Computed values

Calculations on Na10K11Cl21 in No. 44 with r2SCAN+rVV10 yield a net magnetization of 0.00 μ_B/atom.
With r²SCAN, we obtain for Pb3AgCa3Li2 in No. 187 an enthalpy of formation of -0.55 eV/atom.
Calculations on Nb3As2Se4S in No. 121 with a learned potential, on a structure that the potential relaxed and DFT didn't yield a volume after relaxation with a machine-learning interatomic potential instead of DFT of 18.31 Å³/atom, an energy of formation ΔE_f from a machine-learned interatomic potential at the geometry optimized with that potential rather than DFT of -0.826 eV/atom and a machine-learned force field energy above the hull of competing phases (MLFF-optimised geometry, not optimised by DFT) of 43 meV/atom.
With r2SCAN+rVV10, we obtain for CdNaSb in No. 62 a mass per unit volume of 5.39 g/cm³, an E_compound − E_competing phases of 10 meV/atom and an atomisation energy per atom of 2.18 eV/atom.
With r²SCAN, we obtain for monoclinic zinc orthoborate an energy separation to the next band at the valence band maximum of 0.13 eV, a smallest splitting between the lowest and next conduction bands near the conduction band minimum of 1.19 eV, a minimum splitting between the top two valence bands near the VBM of 0.05 eV, an absolute CBM offset between spin channels of 0.00 eV and a magnitude of the exchange splitting of the valence band edge of 0.00 eV.
Calculations on RbNa2Nb3O9 in P6mm with r²SCAN yield a high-frequency dielectric constant of 4.33.
With an independent-particle absorption spectrum (r2SCAN+rVV10, shifted to HSE06's gap), we obtain for Hg3As2O2F8 in No. 2 a birefringence Δn at 589 nm of 1.404, a real refractive index (589 nm) of 0.72 and a theoretical energy of the absorption threshold above the fundamental gap of 0.01 eV.
Calculations on MoPbCa2O6 in No. 4 with r²SCAN yield a theoretical minimum direct energy gap of 2.21 eV.
With r²SCAN, we obtain for V4HO3 in No. 221 a mass per unit volume of 5.64 g/cm³, an atomisation energy per atom of 5.33 eV/atom and an electronic density of states at the Fermi level N(E_F) of 0.23 per eV per atom.
With HSE, we obtain for cubic barium tin oxide a theoretical minimum direct energy gap of 3.08 eV. As measured, it has a smallest direct gap of 3.5 eV (single crystal, onset of direct absorption, approximate, ellipsometry).
Calculations on Sn4Co4Pa3Th in No. 215 with r²SCAN yield a ρ(300 K) of 221.0 μΩ cm.
With r2SCAN+rVV10, we obtain for HgXe3 in P63/mmc a net magnetization of 0.00 μ_B/atom.
Calculations on ScMg6AlB4 in P-6m2 with r2SCAN, from the optical spectrum yield a free-carrier plasma frequency ω_p of 5.50 eV.
With r²SCAN, we obtain for Ag2BaTe2 in No. 62 an enthalpy of formation of -0.93 eV/atom.
With the Wannier-Mott model (on r2SCAN's masses and permittivity), we obtain for cadmium aluminum selenide (CdAl2Se4) in No. 227 a Wannier exciton Bohr radius a_X of 42.3 Å and an exciton binding energy E_b (Wannier–Mott model) of 0.024 eV.
Calculations on CdHgAsBr in No. 24 with r2SCAN, without spin-orbit coupling, averaged at 300 K yield an average hole effective mass of 1.39 m_e.
Calculations on NaBiS2 in I41/amd with r2SCAN+rVV10 yield a CBM effective mass of 0.17 m_e.
With r2SCAN, averaged at 300 K, we obtain for NbTaSe2Br2 in No. 31 an average hole effective mass of 0.77 m_e.
Calculations on TcLaPO in No. 129 with PBEsol, at 300 K with vibrations yield a PBEsol volume at room temperature including vibrational effects of 17.37 Å³/atom.
With r²SCAN, we obtain for ZrTlN2 in No. 194 a mass per unit volume of 9.04 g/cm³, an atomisation energy per atom of 4.86 eV/atom and an electronic density of states at the Fermi level N(E_F) of 0.444 per eV per atom.
With r2SCAN+rVV10, we obtain for La2RhN3 in Immm an E_compound − E_competing phases of -72 meV/atom and an electronic density of states at the Fermi level N(E_F) of 0.37 per eV per atom.
With r2SCAN+rVV10, we obtain for Ta2Hg2SeS3 in No. 7 (wavelength: 1016, thickness: 10) a reflectance difference between polarizations at 1016 nm of 73 points.
Calculations on HfNiTe2 in No. 156 with r²SCAN yield a theoretical energy band gap of 0.36 eV.
With r2SCAN+rVV10, we obtain for bismuth monobromide (BiBr) in No. 12 an atomic volume of 34.6 Å³/atom.
With strained cells' stresses (r2SCAN), we obtain for CdMgBaAs2 in No. 156 (temperature: 300, bands: hse06, carriers: electrons, doping: 19) a longitudinal modulus M passed to AMSET of 96 GPa.
With r²SCAN, we obtain for gallium niobate (GaNbO4) in No. 12 a net magnetization of 0.00 μ_B/atom.
With r2SCAN with independent particles and HSE06's gap, we obtain for r-BN in R3m (gap: HSE06, wavelength: 589, thickness: 500) an IPA optical dielectric constant of 3.59. In the lab, BN (zincblende, F-43m) shows an electronic permittivity of 4.46 (300 K).
With GGA-PBEsol, we obtain for hexagonal nickel nitride a ratio of the resistivity along the least conductive direction to that along the most conductive of 2.59, a phonon-limited resistivity along the most conductive direction at room temperature of 15.44 μΩ cm, an electrical resistivity of a square nanowire 8 nm wide at room temperature of 22.1 μΩ cm, a τ_Drude(300 K) of 21.3 fs, a plasma frequency (PBEsol) of 2.96 eV and a phonon-limited electrical resistivity at 77 K from the Ziman formula of 3.32 μΩ cm.
Calculations on RbCdZrF7 in Cmcm with r2SCAN, of the electrons alone, at long wavelengths yield a refraction index of 1.501 and a birefringence δ of 0.021.
Calculations on MgPdZn2 in Fm-3m with r²SCAN yield a solar absorptance α_s (flat surface) of 23 %, a Q_LSP (−ε′/ε″) at 633 nm of 2.12, a reflectance at 633 nm of 77 % and a light transmittance τ_v of a layer of thickness 10 nm under daylight illumination of 50 %.
With GGA-PBE, we obtain for BeRu2Mo in No. 225 an enthalpy of formation of -0.13 eV/atom.
Calculations on Al2In2Ba in No. 139 with GGA-PBEsol yield a phonon-limited resistivity along the most conductive direction at room temperature of 13.44 μΩ cm, a ratio of the resistivity along the least conductive direction to that along the most conductive of 3.19, a phonon-limited electrical resistivity at 77 K from the Ziman formula of 3.18 μΩ cm, a phonon-limited TCR at room temperature of 0.356 % per K, a τ_Drude(300 K) of 18.4 fs and a plasma frequency (PBEsol) of 3.91 eV.